Computed values

According to r2SCAN on HSE06 geometries, a lithium-for-aluminum substitution neighboring a gallium-for-aluminum substitution in wurtzite AlN (P6₃mc) (charge +1, spin 3/2, about Cs symmetry, nucleus: N with 2 Al at 1.89 Å, 1 Ga at 1.96 Å and 1 Li at 2.08 Å, 3.48 Å from the atom with the most spin) (remark: in a test radical the isotropic part was over 25% off the all-electron value) has an isotropic part of the nitrogen-14 hyperfine tensor of 13.0 MHz and a ¹⁴N dipolar HFCC A_dip (A∥ = A_iso + 2A_dip) of 10.2 MHz. At the r2SCAN on HSE06 geometries level, Al on Si's site next to B on Si's site in Si2N2O (Cmc21) (charge 0, spin 1, about C1 symmetry, nucleus: N with 1 B at 1.66 Å and 2 Si at 1.81 to 1.82 Å, 2.64 Å from the atom with the most spin) (remark: in a test radical the isotropic part was over 25% off the all-electron value) shows an isotropic part of the nitrogen-14 hyperfine tensor of 25.1 MHz and a ¹⁴N dipolar HFCC A_dip (A∥ = A_iso + 2A_dip) of 17.4 MHz. According to PBEsol on HSE06 geometries, an iron-for-gallium substitution neighboring a fluorine-for-nitrogen substitution in wurtzite GaN (P6₃mc) (charge +1, spin 2, about Cs symmetry, nucleus: N with 3 Ga at 1.91 to 1.94 Å and 1 Fe at 1.95 Å, 1.95 Å from the atom with the most spin) has an isotropic part of the nitrogen-14 hyperfine tensor of 1.80 MHz, a ¹⁴N dipolar HFCC A_dip (A∥ = A_iso + 2A_dip) of 0.65 MHz, a ¹⁴N NQCC of -1.03 MHz and a N↑ − N↓ in the atom's Voronoi cell of 0.139 electrons. According to PBEsol on HSE06 geometries, silicon on the nitrogen site neighboring silicon on the nitrogen site in β-Si₃N₄ (charge +1, spin 1/2, on the N site with 3 Si at a mean 1.73 Å and the N site with 3 Si at a mean 1.73 Å, about C3 symmetry, nucleus: N with 3 Si at 1.72 to 1.74 Å, 3.15 Å from the atom with the most spin, mean of 6 alike) (remark: this charge is never the stable one) has an isotropic part of the nitrogen-14 hyperfine tensor of 1.17 MHz, a ¹⁴N dipolar HFCC A_dip (A∥ = A_iso + 2A_dip) of 0.91 MHz, a ¹⁴N NQCC of -1.97 MHz and a N↑ − N↓ in the atom's Voronoi cell of 0.016 electrons. According to DD-PBE0 on HSE06 geometries, N on O's site next to interstitial Na in α-quartz SiO2 (P3221) (charge -1, spin 1/2, about C1 symmetry, nucleus: N with 2 Si at 1.62 to 1.63 Å and 1 Na at 2.28 Å, part of the defect, 4.49 Å from the atom with the most spin) (remark: this charge is never the stable one) has an isotropic part of the nitrogen-14 hyperfine tensor of 0.72 MHz, a ¹⁴N dipolar HFCC A_dip (A∥ = A_iso + 2A_dip) of 0.23 MHz, a ¹⁴N NQCC of 1.32 MHz and a N↑ − N↓ in the atom's Voronoi cell of 0.003 electrons. According to r2SCAN on HSE06 geometries, N on O's site next to Si on Hf's site in HfZrO4 (Pc) (polar orthorhombic phase, Hf and Zr in alternate (001) planes, charge 0, spin 1/2, on the O site with 2 Hf and 1 Zr at a mean 2.11 Å, about C1 symmetry, nucleus: N with 1 Si at 1.83 Å, 1 Hf at 2.25 Å and 1 Zr at 2.32 Å, part of the defect and with the most spin) (remark: this charge is never the stable one; in a test radical the isotropic part was over 25% off the all-electron value) has an isotropic part of the nitrogen-14 hyperfine tensor of 50.9 MHz and a ¹⁴N dipolar HFCC A_dip (A∥ = A_iso + 2A_dip) of 38.5 MHz. At the PBEsol on HSE06 geometries level, a tantalum-for-zirconium substitution neighboring a nitrogen-for-oxygen substitution in m-ZrO₂ (charge -1, spin 1/2, on the O site with 4 Zr at a mean 2.21 Å, about C1 symmetry, nucleus: N with 1 Ta at 2.11 Å and 3 Zr at 2.12 to 2.19 Å, part of the defect, 2.11 Å from the atom with the most spin) shows an isotropic part of the nitrogen-14 hyperfine tensor of -2.66 MHz, a ¹⁴N dipolar HFCC A_dip (A∥ = A_iso + 2A_dip) of 1.01 MHz, a ¹⁴N NQCC of 0.64 MHz and a N↑ − N↓ in the atom's Voronoi cell of 0.033 electrons. According to HSE06, a manganese-for-boron substitution in c-BN (charge 0, spin 2, about D2d symmetry, nucleus: N with 4 B at 1.54 to 1.57 Å, 3.99 Å from the atom with the most spin, mean of 4 alike) (remark: the ground state is unsure) has an isotropic part of the nitrogen-14 hyperfine tensor of 1.05 MHz, a ¹⁴N dipolar HFCC A_dip (A∥ = A_iso + 2A_dip) of 0.19 MHz, a ¹⁴N NQCC of -0.47 MHz, a quadrupole asymmetry parameter of 0.09, a N↑ − N↓ in the atom's Voronoi cell of 0.008 electrons and a s-orbital spin population in the atom's PAW sphere of 0.001 electrons. According to r2SCAN on HSE06 geometries, substitutional nitrogen neighboring substitutional indium in Ge-I (at the measured lattice, charge -1, spin 1/2, about C3v symmetry, nucleus: N with 3 Ge at 2.05 to 2.06 Å and 1 In at 2.32 Å, part of the defect, 2.05 Å from the atom with the most spin) (remark: the cell is far too small for this state; sensitive to the k-mesh; in a test radical the isotropic part was over 25% off the all-electron value) has an isotropic part of the nitrogen-14 hyperfine tensor of 133 MHz and a ¹⁴N dipolar HFCC A_dip (A∥ = A_iso + 2A_dip) of 0.74 MHz. According to DD-PBE0 on HSE06 geometries, substitutional silicon neighboring substitutional nitrogen in diamond (C) (charge 0, spin 1/2, about Cs symmetry, nucleus: N with 2 C at 1.44 Å and 1 Si at 1.65 Å, part of the defect, 2.04 Å from the atom with the most spin) has an isotropic part of the nitrogen-14 hyperfine tensor of 89.9 MHz, a ¹⁴N dipolar HFCC A_dip (A∥ = A_iso + 2A_dip) of 10.2 MHz and a N↑ − N↓ in the atom's Voronoi cell of 0.181 electrons. At the r2SCAN on HSE06 geometries level, N on O's site next to Y on Hf's site in monoclinic HfO2 (P21/c) (charge +3, spin 1/2, on the O site with 3 Hf at a mean 2.08 Å, about C1 symmetry, nucleus: N with 2 O at 1.34 to 1.36 Å, 2 Hf at 2.47 to 2.58 Å and 1 Y at 2.95 Å, part of the defect and with the most spin) (remark: in a test radical the isotropic part was over 25% off the all-electron value) shows an isotropic part of the nitrogen-14 hyperfine tensor of 59.3 MHz and a ¹⁴N dipolar HFCC A_dip (A∥ = A_iso + 2A_dip) of 41.2 MHz. At the r2SCAN on HSE06 geometries level, an interstitial lithium atom neighboring a nitrogen-for-oxygen substitution in wurtzite ZnO (P6₃mc) (charge +1, spin 1/2, about Cs symmetry, nucleus: N with 4 Zn at 1.96 to 2.18 Å, part of the defect and with the most spin) (remark: in a test radical the isotropic part was over 25% off the all-electron value) shows an isotropic part of the nitrogen-14 hyperfine tensor of 45.5 MHz and a ¹⁴N dipolar HFCC A_dip (A∥ = A_iso + 2A_dip) of 30.9 MHz. At the HSE06 level, a nitrogen-for-carbon substitution neighboring a magnesium-for-silicon substitution in 4H-SiC (4H polytype, charge +1, spin 1, on the hexagonal site of C and the quasi-cubic site of Si, about Cs symmetry, nucleus: N with 3 Si at 1.83 Å and 1 Mg at 2.04 Å, part of the defect, 3.48 Å from the atom with the most spin) shows an isotropic part of the nitrogen-14 hyperfine tensor of -0.56 MHz, a ¹⁴N dipolar HFCC A_dip (A∥ = A_iso + 2A_dip) of -0.14 MHz, a ¹⁴N NQCC of -2.19 MHz, a quadrupole asymmetry parameter of 0.07, a N↑ − N↓ in the atom's Voronoi cell of 0.005 electrons and a site-projected net spin of p character (PAW sphere) of 0.004 electrons.